Crystal & Symmetry & System & Method & Remark & Result \\
\hline
gas-phase reaction [Bi(OEt)3]2 → 2 Bi(OEt)3 & - & - & a collision-limit estimate on ωB97M(2)//PBE0-D3(BJ) & not checked against measurements & upper-bound log10 k(p→∞) at 200 °C, with k in s⁻¹ 11.0; upper-bound log10 k(p→∞) at 300 °C, with k in s⁻¹ 12.7 \\
amorphous Si$_3$N$_4$ (NH$_2$: 4.3 nm⁻², NH: 4.3 nm⁻²) & - & C atom (in C4H8O; bonded to 3 H and C) of reacted butanal (inserted into a surface Si-N bond), θ = 0.86 nm⁻² & HSE06 ΔSCF on r2SCAN+rVV10 geometries & its lab check passed, but had no case like this; one small patch, and a learned potential made the glass; the surface is metastable, as it has a lower form; other products may be lower & C 1s binding energy (referenced to the vacuum level of the adsorbate-free surface, calibrated to one measured line) 289.57 eV \\
the gas-phase dissociation SeOCl⁺ → SeCl + O⁺ & - & - & ωB97M-V//ωB97X-D3(BJ) & not checked against measurements & energy change on dissociation at 0 K 8.06 eV \\
HCN* → CH* + N* on Co(0001) & - & - & optB88-vdW//rev-vdW-DF2 & the same calculation in rev-vdW-DF2 missed its lab check & barrier height from the adsorbed reactant to the transition state 1.20 eV; TS energy vs. gas-phase reactant -0.55 eV \\
Ru(C$_2$H$_5$)_ads → Ru_ads + C$_2$H$_5$_ads on ruthenium (0001) & - & - & rev-vdW-DF2 & this method puts whole depositions too far uphill & ΔE$_{rxn}$ (species adsorbed separately) 0.07 eV \\
diamond cubic silicon & Fd$\bar{3}$m, no. 227 & Al$_\text{Si}$-Cu$_\text{i}$ complex, defect charge 0, point group C3v & HSE06 at r2SCAN's lattice & - & shortest Al–Si bond length at the defect (64-site supercell, single k-point) 2.356 Å \\
gold & Fm$\bar{3}$m, no. 225 & As_Au at the (111) intrinsic stacking fault & r2SCAN (VASP) & this method missed its lab check & change in fault energy per 1% of sites, estimated for a dilute random solid solution -4.9 mJ/m² \\
anatase TiO2 & I41/amd & F on O's site next to N on O's site, charge 0, atom: F with 3 Ti at 2.03 to 2.23 Å, 1 O at 2.47 Å and 1 N at 2.53 Å, part of the defect & r2SCAN ΔSCF & such values missed their lab check, which had only other elements & F 1s core-level shift with respect to F_O in the +1 charge state -0.23 eV; initial-state contribution to the F 1s core-level shift relative to substitutional F on the O site in charge state +1 -0.19 eV; final-state contribution to the F 1s core-level shift relative to F on the O site in charge state +1 -0.04 eV \\